compound, space group, theory, elastic Debye temperature [K]
In5N2As2Sb, #8, PET-MAD-S 1.6 (machine-learned potential), 255.7